Simulation summary

According to r²SCAN, Hf$_{2}$MoMn$_{3}$ in R$\bar{3}$m, rhombohedral (remark: doubtful) has a net magnetic moment μ of 0.65 μ_B/atom. At the HSE level, RhCo$_{6}$Pt in P$\bar{6}$m2, hexagonal shows a net magnetic moment μ of 1.69 μ_B/atom. At the LAK level, Sc$_{2}$TiInO$_{6}$ in R3, rhombohedral (P = 6 GPa) shows a net magnetic moment μ of 0.10 μ_B/atom. According to vdW-DF-cx, HfVO$_{4}$ in C2/m, monoclinic has a net magnetic moment μ of 0.17 μ_B/atom.